DFT results

According to PET-MAD-S 1.6 (machine-learned potential), a Ca2RuSi2(010) slab (C2/m) (8.5 Å film) has a surface energy of 1.29 J m-2. According to DFT-PBEsol, a Heusler TaNi2Ga(110) slab (4.2 Å film) has a surface energy of 2.12 J m-2. According to DFT-PBEsol, a PdSe2(010) slab (Pa-3) (12.0 Å film) has a surface energy of 0.36 J m-2. At the HISS level, a TaPd2(010) slab (Immm) (7.7 Å film) (remark: doubtful: it includes the strain energy of another functional's geometry) shows a surface energy of 2.64 J m-2.